Simulation summary

HSE06 ΔSCF on r²SCAN+rVV10 geometries predicts that a C atom (in C5H5; bonded to H and 2 C; one of 4 alike) of reacted MgCp2 (split into C5H5Mg (on O) and C5H5 (on Si)) on dried amorphous SiO2, with strained, exposed Si and 1.4 free OH per nm² (coverage 0.69 per nm²) (remark: not checked against measurements; one small patch, and a learned potential made the glass; the surface is metastable, as it has a lower form; other products may be lower) has a ΔBE(C 1s) vs. C bonded to H, 2 C and Mg in MgCp2(g) of 0.14 eV.
PBEsol ΔSCF on r²SCAN+rVV10 geometries predicts that a C atom (in C7H5O2Ru; bonded to O and Ru, and to 3 Ru of the surface; one of 2 alike) of reacted RuCpEt(CO)2 (split into C7H5O2Ru (on Ru) and C2H5 (on Ru)) on (2×2)-O/Ru(0001) (0.25 ML, hcp hollow) (coverage = 0.99/nm2) (remark: not checked against measurements; other products may be lower) has a core-level C 1s binding-energy shift (relative to C bonded to O and Ru in gaseous RuCpEt(CO)2, after adding the adsorbate-free surface's work function) of -1.63 eV.
r²SCAN ΔSCF on r²SCAN+rVV10 geometries gives a C atom (in C2H5S; bonded to 2 H, C and S) of the adsorbed product of the step OH* + EtSH → SEt* + H2O on surface-hydroxylated m-ZrO2(-111) (4.5 OH_br/nm²) (coverage = 0.75/nm2) (remark: not checked against measurements; the product may have lower forms) a core-level C 1s binding-energy shift (relative to C bonded to 2 H, C and S in gaseous EtSH) of -2.19 eV, an initial-state part of the C 1s shift (relative to C bonded to 2 H, C and S in gaseous EtSH) of -0.59 eV and a final-state (screening) part of the C 1s shift (relative to C bonded to 2 H, C and S in gaseous EtSH) of -1.60 eV.
PBEsol ΔSCF on r²SCAN+rVV10 geometries predicts that a C atom (bonded to H and 2 C, and to Mo of the surface; C-C 1.43 to 1.46 Å, C-surface Mo 2.21 Å; one of 3 alike) of intact adsorbed benzene on adsorbate-free Mo(110) (coverage = 0.89/nm2) (remark: not checked against measurements) has a core-level C 1s binding-energy shift (relative to C bonded to H and 2 C in gaseous C6H6, after adding the adsorbate-free surface's work function) of -1.61 eV.